When the (10-10) surface of tungsten mononitride (WN) (P63mc) (slab thickness = 10.0 Å) is calculated with PBEsol, the density of states within about 0.4 eV of the Fermi level is 0.603 states/eV per atom.
When a lanthanum substitutional on yttrium (LaY) in Be2YTaSi2 (P-3m1) (1 of 4 replaced) is calculated with PBEsol, the density of states within about 0.4 eV of the Fermi level is 0.228 states/eV per atom.
We ran AM05 on a neutral vacancy on the tantalum sublattice (VTa) in Ba2ZrTaO6 (Fm-3m) (40 atoms/cell) (remark: doubtful) and found that its density of states within about 0.4 eV of the Fermi level is 0.112 states/eV per atom.
We ran revPBE on bcc molybdenum and found that its density of states within about 0.4 eV of the Fermi level is 0.662 states/eV per atom.
When a neutral silicon self-interstitial (Si_i) in PtPdSi2 (P21/m) (32 atoms/cell) is calculated with PBE, the density of states within about 0.4 eV of the Fermi level is 0.305 states/eV per atom.
When a lead substitutional on antimony (PbSb) in Au5Sb (R32) (1 of 4 replaced) is calculated with PBE+D3(BJ) (remark: doubtful), the density of states within about 0.4 eV of the Fermi level is 0.289 states/eV per atom.
When NbWCN (P3m1) is calculated with PBE, the density of states within about 0.4 eV of the Fermi level is 0.270 states/eV per atom.
We ran LDA on a neutral vacancy on the titanium sublattice (VTi) in TiMoSe2Te2 (P3m1) (24 atoms/cell) and found that its density of states within about 0.4 eV of the Fermi level is 0.333 states/eV per atom.
We ran PBEsol on GaTa4Se8 (F-43m) and found that its density of states within about 0.4 eV of the Fermi level is 0.402 states/eV per atom.
When a potassium substitutional on barium (KBa) in BaPtSi3 (I4mm) (1 of 5 replaced) is calculated with PBEsol, the density of states within about 0.4 eV of the Fermi level is 0.322 states/eV per atom.
We ran LAK on a neutral tantalum-on-hafnium antisite defect (TaHf) (next to 4 Hf and 10 Si) in Hf3TaSi8 (C222) (24 atoms/cell) and found that its density of states within about 0.4 eV of the Fermi level is 0.229 states/eV per atom.
When Si8C7Ge (Pm) is calculated with r2SCAN, the density of states within about 0.4 eV of the Fermi level is 0.065 states/eV per atom.
We ran LDA on a neutral vacancy on the gold sublattice (VAu) (next to 12 Au) in CrAu7 (Fm-3m) (32 atoms/cell) and found that its density of states within about 0.4 eV of the Fermi level is 0.339 states/eV per atom, its spin polarisation near the Fermi level is 10.00 %, its net spin moment of the cell is 17.6 μB and its largest spin moment on one atom is 3.775 μB.
We ran rev-vdW-DF2 on TaNbMoWSe8 (Pmm2) and found that its density of states within about 0.4 eV of the Fermi level is 0.381 states/eV per atom and its energy of mixing from TaNbW2Se8 and TaNbMo2Se8 in the Pmm2 structure is -0.984 meV/atom.
We ran r2SCAN on a neutral Al interstitial in InAl3C3 (P-6m2) (28-atom cell) and found that its density of states within about 0.4 eV of the Fermi level is 0.124 states/eV per atom.
When a carbon substitutional on nitrogen (CN) (site 4 of 4) in Hf7ZrN8 (P-6m2) (12.5% C doping) is calculated with RPBE, the density of states within about 0.4 eV of the Fermi level is 0.234 states/eV per atom.